surface-hydroxylated m-HfO2(-111) (2.3 OH_t and 2.3 OH_br per nm²), Cl atom (bonded to Nb, and to Hf of the surface; Cl-Nb 2.51 Å, Cl-surface Hf 2.61 Å) of intact adsorbed NbCl5, θ = 0.76 nm⁻² by r²SCAN on r²SCAN+rVV10 geometries (remark: a bond of the surface opens) → initial-state Bader charge of Cl (no core hole) -0.61 e, net Bader charge of the core-ionized chlorine atom, core-hole charge included 0.03 e, Bader electron gain ΔN of the adsorbate in response to core ionization (overestimates the transferred charge) 0.19
β-Si3N4(0001) with 6.0 NH and 6.0 Si-H per nm², etch step (*N)2(*NH)SiH + HCl(g) → (*N)2SiHCl···*NH2 (HCl adding across the Si-N back bond (to *NH)), simulation cell of 1.50 nm² by r²SCAN+rVV10 → E_HOMO − E_vac of the slab before reaction -5.15 eV, vacuum-referenced lowest unoccupied eigenvalue of the slab prior to the step -0.64 eV
ferroelectric Pca2_1 Hf0.5Zr0.5O2(001) film sandwiched between Mo(110) electrodes under short-circuit conditions, 8 cation planes thick, ordered alloy, bcc Mo strained to fit the film, abrupt single-domain model, polarization counted from cubic fluorite, with 1/2 H added for each outermost cation at its top interface, at the bottom electrode by RPBE on r²SCAN+rVV10 geometries (remark: the same calculation in r2SCAN+rVV10 missed its lab check; includes any change in the interface's bonding) → change in electron Schottky barrier height on polarization reversal (P away from minus toward the electrode) 0.12 eV
bare GaSb(110), reaction GeH4(g) → GeH3* + H* (dissociative adsorption; GeH3 goes to the Ga atom and H to the Sb atom) at two bonded surface atoms (bare Ga and bare Sb), A = 1.58 nm² per surface cell by transition-state theory on HSE06-D3(BJ)//r²SCAN+rVV10 (remark: r2SCAN+rVV10 missed its lab check on barriers) → log10 of the reaction rate per free site in s⁻¹ from the gas at 1 Torr and 400 °C -0.8, log10 of the reaction rate per free site in s⁻¹ from the gas at 1 Torr and 550 °C 0.0, log10 of the reaction rate per free site in s⁻¹ from the gas at 1 Torr and 700 °C 0.6, lg(k/s⁻¹), adsorbed state → TS, at 400 °C 5.2, lg(k/s⁻¹), adsorbed state → TS, at 550 °C 6.5, lg(k/s⁻¹), adsorbed state → TS, at 700 °C 7.5
the gas-phase reaction Hf(NMe2)3(acac) → Hf(NMe2)2(acac) + NMe2, acac: acetylacetonato by a collision-limit estimate on ωB97M(2)//PBE0-D3(BJ) (remark: not checked against measurements) → maximum possible log10 k∞ at 200 °C, k∞ in s⁻¹ -14.9, maximum possible log10 k∞ at 300 °C, k∞ in s⁻¹ -8.8, maximum possible log10 k∞ at 400 °C, k∞ in s⁻¹ -4.4
B at the grain boundary of a Σ13 (510)[001] symmetric tilt bicrystal of bcc W, interstitial solute, N/A = 1.3 nm⁻² by DFT (r2SCAN) → nearest-neighbor B-W distance (shortest) 2.36 angstrom, QTAIM (Bader) atomic charge of the B solute -1.18 e, grain boundary expansion relative to the clean boundary, measured along the boundary normal 0.04 angstrom
tantalum nitride [Fm-3m, cubic], unsupported nanowire of diameter 0.59 nm with its axis along [110], made, 8 atoms per unit cell, composition Ta4N4 by DFT (r2SCAN) → fraction of bulk bonds broken in the ideal cut (bond cutoff 2.64 Å) 33 %, share of atoms with fewer nearest neighbours than in the bulk (ideal cut) 100 %
MgO [Fm-3m], Co on Mg's site, charge -1, spin 1, about Oh symmetry, nucleus: Co with 6 O at 2.21 Å, part of the defect and with the most spin by DD-PBE0 on HSE06 geometries → Voronoi spin population of the atom 1.919 electrons